According to DFT (r2SCAN), AsF<sub>5</sub> [#194] has a formation enthalpy of -2.22 eV atom⁻¹.